{"compound": "a-Ge32Si17Se30S21", "method": "r2SCAN with HSE06's shift", "remark": "a learned potential made the glass", "n(1550 nm)": 2.881}